Computed values

AlB2-type VB2 in #191 by hybrid DFT (HSE06) → incompressibility 314 GPa; vs measured: bulk modulus = 286 GPa
Sc2TaNbO8 in #30 by MACE-MPA-0 (machine-learned potential) → incompressibility 186 GPa
Sc5Co4Sn in #123 by DFT (PBEsol) → incompressibility 111 GPa
Y4CoCuS2 in Amm2 by SevenNet-0 (machine-learned potential) → incompressibility 80 GPa
CdHg4Se2Te3 in #119 by DFT (PBEsol) → incompressibility 45 GPa
RaP2O6 in #162 by PET-MAD-S 1.6 (machine-learned potential) → incompressibility 130 GPa
MnPb2 in I4/mcm by MACE-MPA-0 (machine-learned potential) (remark: not the ground state) → incompressibility 44 GPa
Ta4Nb3 in P6/mmm, on the lattice of Ta4V3 by hybrid DFT (HSE06) → incompressibility 309 GPa
Hf4BC3 in Pm-3m by SevenNet-0 (machine-learned potential) → incompressibility 240 GPa
IrCoZn6 in Pmm2 by DFT (r2SCAN) → incompressibility 148 GPa
CsAgBr2 in #129 by PET-OMAD-S (machine-learned potential) → incompressibility 19 GPa
Cs2MgSnSe4 in I-42m by PET-MAD-S 1.6 (machine-learned potential) → incompressibility 21 GPa
InTaO4 in #63 by DFT (r2SCAN) → incompressibility 76 GPa; vs measured: InTaO4 (wolframite, P2/c): bulk modulus = 179 GPa
CdHgSSe in #160 by PET-OMat-S (machine-learned potential) → incompressibility 46 GPa
SrScNi2Ga2 in #164 by DFT (PBEsol) → incompressibility 73 GPa
Hf2Zr2Pt3Au in #1 by PET-MAD-S 1.6 (machine-learned potential) → incompressibility 118 GPa
W5Nb in #123 by PET-MAD-S 1.6 (machine-learned potential) → incompressibility 211 GPa
CoPtAs in #216, constrained to the CoNiAs lattice by DFT (PBEsol) → incompressibility 381 GPa
ordered Hf0.2Zr0.8Zn in #123 by hybrid DFT (HSE06) → incompressibility 113 GPa
Sr in Im-3m by r²SCAN+rVV10 → incompressibility 11 GPa; vs measured: Sr (fcc, Fm-3m): bulk modulus = 12 GPa
Rb3NbO4 in #121 by hybrid DFT (HSE06) → incompressibility 30 GPa
Zn2HgTe3 in #1 by PET-OMat-S (machine-learned potential) → incompressibility 37 GPa
AuAg4In in #65 by DFT (r2SCAN) → incompressibility 103 GPa
BaPbTeO6 in P312 by DFT (r2SCAN) → incompressibility 85 GPa